crystal, symmetry, case, method, result
CoPt2Cu4, P1, -, MACE-MPA-0 (machine-learned potential), formation energy -0.04 eV/atom
Y5HfP6, C2/m, -, TM, density of states within about 0.4 eV of the Fermi level 0.170 states/eV per atom
Ca6Cu6AsP3Sb2, P-6, -, DFT (r2SCAN), formation energy -0.81 eV/atom
MgGeF4, P1, "sheet, 1 layer", HSEsol, ionization energy 7.94 eV
ZrAuGa, P-6m2, "(11-20) surface plane, 4.3 Å slab", DFT (r2SCAN), surface energy 1.61 J/m2
Ni2CuSn4, R-3m, -, PET-OMat-S (machine-learned potential), elastic constant C44 44.04 GPa; Poisson's ratio (Hill average) 0.307; longitudinal speed of sound in a polycrystal 4.116 km/s; transverse speed of sound in a polycrystal 2.171 km/s; elastic Debye temperature 269.8 K
NbMo2CrN4, P3m1, "point defect Sb_{Nb}, 1-in-4 replacement", hybrid DFT (HSE06), density of states within about 0.4 eV of the Fermi level 0.341 states/eV per atom
YSc2Al3N6, P-3m1, "point defect C_{N} (next to 6 Al), 1-in-24 replacement", DFT-PBEsol, lattice constant a 3.083 Å; lattice constant c 15.02 Å; mean distance from the doped site to its 6 nearest neighbours 2.131 Å; change in volume per atom 0.619 %